## CuPbCa2F8 [P-1]
DFT-r2SCAN results
electron effective mass: 17.00 electron masses

## C11H11N3O4 [P-1]
r2SCAN+rVV10 results
electron effective mass: 3.50 electron masses

## Hg3MgS4 [P-43m]
r2SCAN+rVV10 results
electron effective mass: 0.12 electron masses

## UTlLiBr6 [P-31c]
r2SCAN+U results
electron effective mass: 17.00 electron masses

## SnAgLaSe3 [P21/m]
r2SCAN+rVV10 results
electron effective mass: 0.73 electron masses

## Ga2BaO4 [C2]
DFT-r2SCAN results
electron effective mass: 0.42 electron masses

## UGeTe4 [Cmc21]
r2SCAN+rVV10 results
electron effective mass: 6.70 electron masses

## Cu2SrSe2 [Pnma]
DFT-r2SCAN results
electron effective mass: 0.20 electron masses

## Sb2O2BrCl [P4mm]
r2SCAN+rVV10 results
electron effective mass: 0.37 electron masses

## Fe5K17O16 [Cm]
r2SCAN+U results
electron effective mass: 0.57 electron masses

## Be2CdRbF8 [C2/m]
DFT-r2SCAN results
electron effective mass: 25.00 electron masses

## MoMg2SrN4 [Pmn21]
DFT-r2SCAN results
electron effective mass: 2.40 electron masses

## BaGa2SiSe6 [P1]
r2SCAN+rVV10 results
electron effective mass: 0.49 electron masses

## α-FeSO4
r2SCAN+U results
electron effective mass: 13.00 electron masses

## C14H42CdN4O16 [C2]
r2SCAN+rVV10 results
electron effective mass: 2.40 electron masses

## K3SbSe4 [R3c]
r2SCAN+rVV10 results
electron effective mass: 0.77 electron masses